First-principles data

rhombohedral InGaZnO4 (R3m) with Ti substituting for 25% of the In (3.1×10²¹ dopants per cm³), host crystal with unmixed Ga and Zn layers at its undoped r2SCAN lattice constants, regularly spaced neutral dopants, without spin-orbit effects; LAK on r2SCAN geometries (remark: not checked against measurements; dopant states pin the Fermi level, so the carrier count is an estimate); mean energy of the lowest minority-spin Ti d level in the conduction band (above the valence band edge) 4.20 eV; bottom of the lowest minority-spin Ti d level in the conduction band (above the valence band edge) 3.87 eV; top of the lowest minority-spin Ti d level in the conduction band (above the valence band edge) 4.34 eV; filling of the lowest minority-spin Ti d level in the conduction band 0.0 %; share on Ti of the lowest minority-spin Ti d level in the conduction band 68 %
Ti-doped ZnO (P63mc, 2.78% of Zn sites substituted, 1.2×10²¹ cm⁻³), periodically doped with neutral impurities, r2SCAN cell parameters from before doping, excluding SOC; HSE06 on r2SCAN geometries (remark: not checked against measurements); mean energy of the lowest minority-spin Ti d level in the conduction band (above the valence band edge) 4.37 eV; bottom of the lowest minority-spin Ti d level in the conduction band (above the valence band edge) 4.35 eV; top of the lowest minority-spin Ti d level in the conduction band (above the valence band edge) 4.39 eV; filling of the lowest minority-spin Ti d level in the conduction band 0.0 %; share on Ti of the lowest minority-spin Ti d level in the conduction band 83 %